PET-OMat-S (machine-learned potential) run on Fe2SeTe (P-6m2, #187) finished: formation enthalpy = 0.05 eV atom⁻¹
DFT (PBEsol) run on Mg2ZnCdTe4 (P-4m2), 1 + 1 superlattice finished: density = 4.750 g/cm3, average distance from each atom to its closest neighbor = 2.737 Å, lattice parameter a = 4.487 Å, lattice parameter c = 12.79 Å, average distance between Cd and its 4 nearest neighbours = 2.802 Å, average distance between Zn and its 4 nearest neighbours = 2.667 Å
DFT (PBE) run on NiCoFe (P3m1, #156) finished: lattice parameter a = 2.498 Å, lattice parameter c = 6.199 Å, density = 8.597 g/cm3, average distance from each atom to its closest neighbor = 2.498 Å, average distance between Fe and its 12 nearest neighbours = 2.513 Å
PBE+D3(BJ) run on SnS2, sheet, two layers, turned 180°, S over S finished: valence band maximum below the vacuum level = 6.74 eV
DFT (PBE) run on CuSrBaO2Te (P4mm, #99), superlattice with a 1 + 1 repeat finished: density = 5.783 g/cm3, average distance from each atom to its closest neighbor = 2.503 Å, lattice parameter a = 4.088 Å, lattice parameter c = 7.697 Å, average distance between Ba and its 4 nearest neighbours = 2.764 Å, average distance between Sr and its 4 nearest neighbours = 2.590 Å
DFT (PBE) run on GaAlP2 (P-4m2, #115), superlattice with a 1 + 1 repeat finished: incompressibility = 80 GPa
DFT (PBE) run on InTlCu2Se4 (I-4, #82) finished: formation enthalpy = -0.34 eV atom⁻¹
DFT (PBE) run on SnZrS3Te (P2, #3), superlattice with a 2 + 2 repeat finished: average electron effective mass = 0.55 mₑ